Simulation summary

Calculations on a surface As atom (bonded to 3 Ga, and to Zr of the adsorbate; 0.1 Å below the adsorbate-free surface's top heavy atom) beside intact adsorbed ZrCp(NMe2)3 on bare, unpassivated (110) GaAs (surface coverage 0.74 nm⁻²) with r2SCAN+rVV10 yield a shortest bond length As-Ga of 2.40 Å, a longest bond length As-Ga of 2.46 Å and a bond length As-Zr (to the adsorbate) of 3.26 Å.